## SnMg₂S₃O (Cm, monoclinic), +1.8% shear deformation between [001] and [010]
r2SCAN results
remark: without LO-TO splitting
top optical phonon: 572 cm⁻¹

## Ca6ZrSe8 (Fm-3m), -0.75% biaxial strain in the (001) plane
r2SCAN results
lowest optical phonon at the zone centre (negative if imaginary): 77.56 cm⁻¹

## Zn₆Pd₃Ti₂Zr (Imm2, orthorhombic)
TM results
density of states within about 0.4 eV of the Fermi level: 0.469 states/eV per atom

## CdPtW (P4/nmm, tetragonal)
HISS results
remark: without LO-TO splitting
top optical phonon: 233 cm⁻¹

## InNbS4 (P2/c)
r2SCAN results
volume: 21.7 Å³ per atom

## TiZr₂Se₃Te₃ (P3m1, trigonal)
rVV10 results
lattice constant a: 3.845 Å
lattice constant c: 19.39 Å
density: 5.685 g/cm³
mean distance to the nearest neighbour: 2.773 Å

## Ge₂Sn₄Se₅Te (P3m1, trigonal), -1.5% biaxial strain parallel to (112̄0)
PBEsol results
volume: 25.0 Å³ per atom

## Hg₃BeS₄ (P4̄3m, cubic)
HSE06 results
mean electron mass: 0.14 electron masses

## MgBaB₂O₅ (C2, monoclinic), -1% biaxial strain parallel to (100)
HSE12s results
remark: without LO-TO splitting
top optical phonon: 1432 cm⁻¹

## zinc-blende InSb (F-43m), -1.2% uniaxial strain along [001]
PBEsol results
energy relative to the unstrained cell: 0.461 meV/atom
uniaxial stress, positive in tension: -0.390 GPa

## SnPdLuLi (F4̄3m, cubic), with the lattice vectors of LiLuNiSn
MACE-MPA-0 (machine-learned potential) results
lowest optical phonon at the zone centre (negative if imaginary): 150.2 cm⁻¹

## MoRh2Zn (P4/mmm)
vdW-DF-cx results
density of states within about 0.2 eV of the Fermi level: 0.616 states/eV per atom
mean Fermi velocity: 5.337 10⁵ m/s

## tetragonal YNbO4 (I41/a), +1.5% uniaxial strain along [001], other dimensions held
r2SCAN results
mean distance to the nearest neighbour: 1.952 Å
shortest distance from O to its first shell of neighbours: 1.873 Å
longest distance from O to its first shell of neighbours: 1.873 Å

## Ca3Mg2Cu2As4 (P-3m1), on the lattice of Sr3Mg2Cu2As4
r2SCAN results
mean distance to the nearest neighbour: 2.736 Å
mean distance from the Ca site to its first shell of neighbours: 3.235 Å

## Cu₂MgSiSe₄ (Pmn2₁, orthorhombic), -1.2% [010] uniaxial strain
PBEsol results
remark: without LO-TO splitting
top optical phonon: 414 cm⁻¹

## Sc2HfPt2 (P-3m1)
HSEsol results
density of states within about 0.2 eV of the Fermi level: 0.311 states/eV per atom

## CrMgF₆ (R3̄, rhombohedral)
r2SCAN results
remark: without LO-TO splitting
top optical phonon: 655 cm⁻¹

## CoPt3 (Pm-3m), -1.5% biaxial strain in the (001) plane
HSE06 results
density of states within about 0.2 eV of the Fermi level: 0.478 states/eV per atom
spin polarisation near the Fermi level: 3.42 %
largest spin moment on one atom: 2.479 μB
energy relative to the unstrained cell: 5.813 meV/atom
mean in-plane stress, positive in tension: -4.422 GPa
measured: unstrained CoPt3 (Cu3Au type, Pm-3m): ordered moment = 1.64 μB (for Co, atomically ordered)

## Mn3PdPt2Ni6 (C2/m)
AM05 results
net moment: 1.20 μB per atom

## Fe₂Si (P3̄m1, trigonal), +1.5% shear deformation between [0001] and [112̄0]
CHGNet 0.3.0 (machine-learned potential) results
remark: without LO-TO splitting
top optical phonon: 267 cm⁻¹

## Co3NiF4Br4 (Cm)
r2SCAN+rVV10 results
calculated band gap: 1.50 eV

## NiRuNbMg (F4̄3m, cubic)
LAK results
calculated band gap: 0.00 eV

## ZnMg₂Te₃ (P6₃/mcm, hexagonal)
HSE06 results
calculated band gap: 1.51 eV

## Ga2Al3P4As (Imm2)
RS-DDH results
calculated band gap: 2.19 eV

## Rb2TeCl4I2 (I4/m)
HSE06 results
calculated smallest direct gap: 2.856 eV
hole mass (harmonic mean over directions): 1.369 m_e

## PbZn4S3Se2 (C2/m)
r2SCAN results
density: 6.046 g/cm³
mean distance to the nearest neighbour: 2.533 Å
lattice constant a: 12.42 Å
lattice constant b: 3.717 Å
lattice constant c: 9.666 Å
β of the conventional cell: 117.2 °

## ordered YHf₀.₅Ti₁.₅Ir₂ (C222, orthorhombic), +1.6% [100] uniaxial strain
r2SCAN results
density of states within about 0.2 eV of the Fermi level: 0.935 states/eV per atom
energy relative to the unstrained cell: 1.980 meV/atom
uniaxial stress, positive in tension: 2.112 GPa

## MoNb₃S₈ (R3m, rhombohedral), -3% biaxial strain parallel to (0001)
SOGGA11 results
calculated band gap: 0.00 eV

## La₂Ca₃ (R3̄m, rhombohedral), pressure: 2 GPa
PBEsol results
volume: 35.0 Å³ per atom

## Ca4N2ClI (R-3m)
LDA results
hole mass (harmonic mean over directions): 0.502 m_e

## RbBrCl₂ (P6₃/mmc, hexagonal)
HISS results
calculated smallest direct gap: 4.435 eV

## AuPdRhZr (Pmmm, orthorhombic)
HSE06 results
energy of formation: -0.86 eV per atom